r2SCAN+rVV10 with HSE06 band edges run on Ru2K4OCl10 (No. 139), H in an interstitial position, at the chemical potential limit most favorable to the defect (remark: further charges may be stable) finished: formation energy at the VBM for charge state +1 = -0.67 eV
r2SCAN+rVV10 with HSE06 band edges run on CuGaTeSe (Cc), Te on Se's site, in the growth that favours it most finished: formation energy at the VBM for charge state 0 = 0.04 eV